Computed values

CrMoN2 (space group P-3m1) | PBEsol (remark: without LO-TO splitting) | top zone-centre optical mode 649 cm-1
Sr2BiNbO6 (space group I4/m, #87) | HSE06 | theoretical minimum direct energy gap 3.102 eV
Mg2GeSiN4 (space group Pc, #7) | HSE06@PBE | theoretical bandgap 4.6 eV
Si2GeO6 (space group C222, #21), under an applied pressure of 10 GPa | PBEsol | average volume per atom 13 A^3/atom
InGaAl2O6 (space group Cm), -3% uniaxial strain along [100] | SevenNet-0 (machine-learned potential) | strain energy per atom 2.139 meV atom⁻¹ | stress along the uniaxial loading direction (positive for tension) -1.551 GPa
Cd2ZnSSe2 (space group Cm, #8), -1% isotropic strain within the (100) plane | Stillinger-Weber (force field) | average volume per atom 25 A^3/atom
Ta2MoN3 (space group P-6) | PET-OMat-S (machine-learned potential) | lowest ω_opt(Γ) (< 0 if imaginary) 145.3 cm-1
ZrSi2 (space group Fm-3m) | r²SCAN | formation energy 0.2 eV per atom; vs experimental value: ZrSi2 (C49, Cmcm): formation enthalpy -159 kJ/mol (298 K)
PbZnTe2 (space group P-4m2, #115) | PBE | formation energy -0.4 eV per atom
IrAgCdSn (space group P21, #4), -1.6% isotropic strain within the (100) plane | PBE | maximum distance from Ag to its first-shell neighbors 3.359 Å | relative change in the (100) interplanar spacing 1.295 %
Mn3Co3GaSi (space group P4mm, #99) | PBEsol | net magnetization 1.0 μB/atom
Ta2WSi6 (space group C222, #21) | MACE-MPA-0 (machine-learned potential) | Hill shear modulus 174.6 GPa | E_Hill 432.8 GPa